DFT results

At the DFT (r2SCAN) level, KLi3O4Ti (space group P-1) shows a net magnetization of 0.00 μ_B/atom.
At the DFT (r2SCAN) level, Ca3PbS4 (space group R-3m) shows an optical dielectric constant calculated with r2SCAN of 5.66.
According to DFT (r2SCAN), Nb2Ru3Zn (space group Cmmm) has a formation energy per atom of -0.35 eV per atom.
At the DFT-PBEsol level, Ni5Pd4 (space group I4/mmm) shows an average phonon-limited current spin polarization of 83 %, a phonon-limited current spin polarization P, maximized over direction of 83 %, a magnitude of the mean phonon-limited current spin polarization of 83 % and a ρph(300 K) along the most conductive axis of 2.50 μΩ-cm.
According to DFT (r2SCAN), the A15 Nb3Te(221) surface has a work function φ of 3.69 eV.
According to r2SCAN with the coupling to phonons, YNi4In6 (space group P-6m2) (spin-orbit: if heavy) has an electronic heat capacity coefficient calculated with r2SCAN, after any correction for spin-orbit interaction of 20.30 mJ/(mol K²).
According to HSE06 with spin-orbit coupling, KMgP (space group P4/nmm) has an electron density-of-states effective mass on the n side of 0.24 m₀ and a calculated minimum direct gap minus fundamental gap of 0.04 eV.
According to r2SCAN0, S12A7 (Sr12Al14O33) (space group I-4) has an electronic dielectric constant of 2.53, a lowest Γ-point optical vibrational wavenumber of -39 cm⁻¹ and a frequency of the highest optical mode at the Γ point (LO–TO splitting included) of 940 cm⁻¹.